Simulation summary

Crystal  Symmetry  Theory  Result
Ba2AsH  P4/nmm, No. 129  PET-OMat-S (machine-learned potential)  lowest zone-centre optic mode frequency (negative when imaginary) 23.01 cm⁻¹
InAl5Pt4  Cm, No. 8  optB86b-vdW  DOS near E_F (about ±0.2 eV) 0.180 states/eV per atom